DFT results

When CHCHCCHCHC(a) → CCHCHC(a) + C₂H₂(a) on the tungsten (110) surface is calculated with harmonic transition-state theory on RPBE//rev-vdW-DF2, the log10 of the forward rate constant in s⁻¹ (200 °C) is 9.0, the log10 of the forward rate constant in s⁻¹ (300 °C) is 9.7, the log10 of the forward rate constant in s⁻¹ (400 °C) is 10.3 and the log10 of the backward rate constant in s⁻¹ (300 °C, per site at unit coverages) is -1.6.
When gaseous AlMe2(Me-amd) (name: (N,N'-dimethylacetamidinato)dimethylaluminium) is calculated with B2GP-PLYP-D3(BJ)//ωB97X-D3(BJ) (remark: not checked against measurements; the ion is at best metastable), the anion vertical detachment energy is 0.37 eV.
We ran r2SCAN + a Boltzmann size-effect model on cubic Li₂PdGa in F4̄3m (orientation-averaged, single crystal, diffuse surface scattering (p = 0)) (remark: not checked against measurements; its bulk resistivity comes from a calculation that missed its lab check) and found that its thin-film resistivity at 295 K (5 nm thick) is 16.4 μΩ cm, its thin-film resistivity at 295 K (10 nm thick) is 12.6 μΩ cm, its thin-film resistivity at 295 K (20 nm thick) is 10.5 μΩ cm and its thin-film resistivity at 295 K (50 nm thick) is 9.36 μΩ cm.
When the Σ9 (221)[1-10] symmetric tilt grain boundary in fluorite NiSi2 is calculated with LAK + Landauer transport (remark: the same calculation in r2SCAN missed its lab check on pure metals' clean boundaries), the specific resistance is 2.66 fΩ m², the mean electron reflection probability is 59.0 % and the Landauer conductance per area is 0.2223 ×10¹⁵ S/m².
When polar o-ZrO₂ co-doped on the cation sublattice with Sc (6.25%) and Ta (6.25%) (zero stress, single Zr₂₈Sc₂Ta₂O₆₄ SQS, single domain, axis 1 ∥ long axis, axis 3 ∥ P (fluorite reference)) is calculated with r2SCAN+rVV10 (remark: not checked against measurements), the elastic constant C44 is 87 GPa, the elastic constant C55 is 88 GPa and the elastic constant C66 is 125 GPa.
When the elementary step CH₂N* → CH₂* + N* on the Si-terminated (210) surface of HfSi (cell with b < c < a) is calculated with harmonic transition-state theory on RPBE//rev-vdW-DF2, the log10 of the forward rate constant in s⁻¹ (200 °C) is -3.4, the log10 of the forward rate constant in s⁻¹ (300 °C) is -0.4, the log10 of the forward rate constant in s⁻¹ (400 °C) is 1.7 and the log10 of the backward rate constant in s⁻¹ (300 °C, per site at unit coverages) is -4.5.
When dissociative ionization of gas-phase MoOS₂ by electron impact to give MoS₂⁺ + O + 2e⁻ is calculated with CCSD(T)//ωB97X-D3(BJ) (remark: not checked against measurements; some of this molecule's thresholds have a large triples correction; spin-contaminated), the thermochemical threshold energy at 0 K is 13.96 eV.
We ran rev-vdW-DF2 on the reaction NH3* + F* → NH2* + HF* on Mo(111) (remark: not checked against measurements) and found that its reaction energy (each species adsorbed separately) is 0.83 eV.
We ran DD-r2SCAN on interstitial Ir in diamond cubic Si in Fd-3m (net spin 0 μB at charge +1 and 1 μB at charge 0) (remark: the spin is unsure; from an extrapolated curve; such barriers missed their lab check, and real ones can be far lower) and found that its classical capture barrier from the configuration-coordinate curves (hole capture at charge 0) is 0.06 eV.
We ran DFT-r2SCAN on Pca2₁ HfO₂ with 3.12% Sr on cation sites, compensated by vacancies on 1.56% of O sites (zero stress, single Hf₃₁SrO₆₃ SQS, single domain, axis 1 ∥ long axis, axis 3 ∥ P (fluorite reference)) (remark: not checked against measurements) and found that its piezoelectric constant d33 is -1.6 pm/V, its piezoelectric constant d31 is -3.5 pm/V, its piezoelectric constant d32 is -2.3 pm/V, its piezoelectric constant d15 is -3.6 pm/V, its piezoelectric constant d24 is 5.8 pm/V and its piezoelectric constant d33,f of a clamped film (along c) is -3.25 pm/V.
We ran DFT-r2SCAN on O-vacancy defect near the interface of an amorphous Al₂O₃ film on amorphous In₃GaZn₂O₈ (layer: amorphous In₃GaZn₂O₈, distance from interface 1: 2.3 Å, bonded atoms: 2 Ga + 1 Zn) (remark: one site in one model; shallow levels aren't counted; includes a wider rearrangement of the stack; a lower structure may be missing) and found that its stable charge across the gap of amorphous In3GaZn2O8 is 2 e.
We ran r2SCAN+rVV10 on the short-circuited TiN(111)/Pca2_1-Hf₀.₅Zr₀.₅O₂(001)/TiN(111) heterostructure with each electrode terminated by its Ti plane (8 cation planes thick, ordered alloy, rock-salt TiN strained to fit the film, abrupt single-domain model, polarization counted from cubic fluorite, at the interface that the polarization points toward) (remark: not checked against measurements; the film became distorted at an interface; the film reconstructed here) and found that its distance from the film's outermost cations to the electrode's first plane is 2.63 Å, its buckling of the electrode's first plane is 0.21 Å, its Bader charge of the nearer half of the electrode is 5.90 e/nm², its mean Bader charge of the film's outermost O is -1.41 e and its greatest height of the film's O beyond its outermost cations is 1.54 Å.